Calculated properties

r2SCAN+rVV10 predicts that an O atom (bonded to Mo, and to In of the surface; one of 2 alike) of intact adsorbed MoO2Cl2 on bare InP(110) (coverage 0.68 per nm²) has a bonded O–Mo distance of 1.74 Å, an O–In bond length to the surface of 2.42 Å and a vertical distance above the highest heavy atom of the adsorbate-free surface of 0.8 Å.